Calculated properties

Ga$_{4}$PtCs$_{6}$S$_{10}$ (space group P$\bar{1}$)
functional: HSE06 hybrid DFT
calculated smallest direct band-gap energy E$_{g}$,dir: 3.36 eV
calculated band-gap energy (incl. SOC): 3.27 eV

MgSi$_{2}$B$_{12}$ (space group Cm)
functional: HSE06 hybrid DFT
calculated smallest direct band-gap energy E$_{g}$,dir: 2.25 eV

SnCaBa$_{2}$Te$_{4}$ (space group Ama2)
functional: HSE06 hybrid DFT
calculated smallest direct band-gap energy E$_{g}$,dir: 1.85 eV
calculated band-gap energy (incl. SOC): 1.75 eV
ρ: 5.04 g/cc
formation energy ΔE$_{cp}$ relative to the most competing phases: 35 meV atom⁻¹

LiCu5Mg3Zn4Al4Se16 (space group P1)
functional: HSE06 hybrid DFT
calculated smallest direct band-gap energy E$_{g}$,dir: 1.92 eV

Ta$_{5}$La$_{4}$PbCs$_{3}$O$_{21}$ (space group P1)
functional: HSE06 hybrid DFT
calculated smallest direct band-gap energy E$_{g}$,dir: 4.58 eV

α-B$_{2}$O$_{3}$
functional: r2SCAN meta-GGA
calculated smallest direct band-gap energy E$_{g}$,dir: 7.59 eV

defect chalcopyrite Al$_{2}$ZnTe$_{4}$
functional: HSE06 hybrid DFT
calculated smallest direct band-gap energy E$_{g}$,dir: 2.56 eV
calculated band-gap energy (incl. SOC): 2.15 eV

AlCsTe$_{2}$ (space group I$\bar{4}$2d)
functional: HSE06 hybrid DFT
calculated smallest direct band-gap energy E$_{g}$,dir: 2.98 eV
calculated band-gap energy (incl. SOC): 2.81 eV

ThGa$_{2}$I$_{6}$ (space group P2$_{1}$/c)
functional: HSE06 hybrid DFT
calculated smallest direct band-gap energy E$_{g}$,dir: 3.11 eV
calculated band-gap energy (incl. SOC): 2.91 eV

Ra$_{3}$Ge$_{4}$Se (space group I4/mcm)
functional: HSE06 hybrid DFT
calculated smallest direct band-gap energy E$_{g}$,dir: 1.18 eV
calculated band-gap energy (incl. SOC): 1.18 eV

BiAgF$_{4}$ (space group Cm), spin polarisation off
functional: r²SCAN0
calculated smallest direct band-gap energy E$_{g}$,dir: 5.37 eV
ρ: 7.13 g/cc

AgSO$_{4}$ (space group C2/c)
functional: HSE06 hybrid DFT
calculated smallest direct band-gap energy E$_{g}$,dir: 2.15 eV